Computed values

amorphous In-Zn oxide (In:Zn = 2:1), In atom (bonded to 6 O at 2.04 to 2.39 Å), defect-free, quenched sample 3 by HSE06 on r2SCAN geometries (remark: such values missed their lab check, which had only other elements; a learned potential made the glass) => quadrupole coupling constant C_Q of ¹¹⁵In -239 MHz
amorphous indium-gallium oxide (2:1 In:Ga), In atom (bonded to 6 O at 2.11 to 2.25 Å), no defects, quench #6 by r2SCAN (remark: such values missed their lab check, which had only other elements; a learned potential made the glass) => quadrupole coupling constant C_Q of ¹¹⁵In 42 MHz, EFG asymmetry parameter η 0.53